SevenNet-0 (machine-learned potential) predicts that Ca1 Ge1 H1 In1 (P3m1, trigonal) has a formation energy of -0.33 eV/atom.

DFT-r2SCAN gives Ge1 P1 Te2 Y4 (P2/m, monoclinic) a formation energy of -1.64 eV/atom.

r²SCAN+rVV10 gives Sr2Ge3Al5 (P-4m2) a formation energy of -0.25 eV/atom.

DFT-r2SCAN gives Cu2 Rh1 Zn3 (P4/mmm, tetragonal) a formation energy of -0.23 eV/atom.